Computed values

amorphous InGaZnO4, Ga atom (bonded to 4 O; 2.38 Å from the defect) at interstitial H (charge +1; as a hydroxyl; nearest metals Ga at 2.4 Å, Ga at 2.5 Å, Zn at 2.7 Å, Ga at 3.0 Å and Ga at 3.1 Å)
functional: HSE06 on r²SCAN geometries
remark: such values missed their lab check; a learned potential made the glass; the sign means little, as η is near 1
quadrupole coupling C_Q of ⁷¹Ga: 17.2 MHz

a-SiO2 (4.1 OH/nm²), bis(acetylacetonato)dicarbonylruthenium adsorbed, 1.45 nm² surface unit cell
functional: transition-state theory on r²SCAN+rVV10
remark: not checked against measurements; one patch of a glass that a learned potential made; the slab has a lower form
Arrhenius activation energy of molecular desorption (250 °C): 1.24 eV
log10 of the prefactor of molecular desorption in s⁻¹ (250 °C): 20.5
log10 of the rate constant of molecular desorption in s⁻¹ (150 °C): 5.7
log10 of the rate constant of molecular desorption in s⁻¹ (250 °C): 8.6
log10 of the rate constant of molecular desorption in s⁻¹ (350 °C): 10.5
log10 of the rate constant of molecular desorption in s⁻¹ (450 °C): 11.8

Ti at the (11-24)[1-100] symmetric tilt grain boundary in hcp Ru, one solute atom per 0.65 nm²
functional: r²SCAN
remark: this method missed its lab check
segregation energy from a substitutional site in bulk Ru (negative if bound) (most stable site): -0.37 eV

Si(111) with one H on each top Si atom, etch step (*Si)2SiCl2 → the surface without it + SiCl2(g) (SiCl2 leaving; once the site has reacted with 1 HCl), surface unit cell of 1.15 nm²
functional: r²SCAN+rVV10
remark: this method missed its lab check on desorption
reaction energy (to the separated products): 3.17 eV
desorption energy of the gaseous product: 0.49 eV

SiMe3Cl adsorbed on hydroxylated monoclinic HfO2(001), with 7.6 bridging OH per nm², coverage 0.95 per nm², reacted: split into SiC3H9 (on O) and Cl (on Hf), 1 Si-Cl bond opened
functional: r²SCAN+rVV10
remark: not checked against measurements; other products may be lower
reactive adsorption energy from the gas (negative if exothermic): -1.40 eV

β-Si3N4 (P6_3/m), P–vacancy defect pair (P_Si–V_Si), q = -3, point group Cs
functional: PBEsol at r²SCAN's lattice
remark: further local modes may be missing
bond length P-N (the shortest at the defect): 1.510 Å

germanium–krypton neutral-atom pair in isolation, vs. Ecm, classical scattering on the repulsive part of V(r), lowest state found
functional: scalar-relativistic r²SCAN
remark: not checked against measurements
momentum-transfer cross section (at 100 eV): 4.32 Å²
momentum-transfer cross section (at 300 eV): 2.58 Å²
momentum-transfer cross section (at 1000 eV): 1.41 Å²
momentum-transfer cross section (at 3000 eV): 0.736 Å²

Ru(EtCp)2 adsorbed on bare Si0.5Ge0.5(100), with buckled dimers (p(2×2)), adsorbed without dissociation, 0.82/nm²
functional: r²SCAN+rVV10
remark: partly dissociated, with a bond stretched by over 18%; one random arrangement of the alloy
deformation energy of the surface: 0.91 eV
deformation energy of the adsorbate: 2.50 eV
interaction energy of the deformed adsorbate and surface: -4.69 eV
nonlocal dispersion term of the adsorption energy: -0.77 eV

oxygen-vacancy–hydrogen complex near the interface of an amorphous Al2O3 film on amorphous In3GaZn2O8, 0.4 Å into the a-Al2O3 from interface 2
functional: r²SCAN
remark: one site in one model; shallow levels aren't counted; the passivant doesn't stay bonded at the defect; a nearby site is lower; a lower state of another sort isn't counted; includes a wider rearrangement of the stack; its depth differs with its charge
stable charge across the gap of amorphous In3GaZn2O8: 3 e

alpha-Al2O3 (R-3c), interstitial Pt, charge 0
functional: r²SCAN
remark: such values missed their lab check
initial-state O 1s binding-energy shift from the perfect crystal (one atom 1.9 Å from the defect's centre): -0.29 eV
initial-state O 1s binding-energy shift from the perfect crystal (one atom 2.0 Å from the defect's centre): 0.35 eV
initial-state O 1s binding-energy shift from the perfect crystal (one atom 2.4 Å from the defect's centre): -0.14 eV
initial-state O 1s binding-energy shift from the perfect crystal (one atom 2.5 Å from the defect's centre): -0.08 eV
initial-state O 1s binding-energy shift from the perfect crystal (one atom 2.6 Å from the defect's centre): -0.83 eV
initial-state O 1s binding-energy shift from the perfect crystal (one atom 2.8 Å from the defect's centre, the lower in value of 2 sorts there): 0.06 eV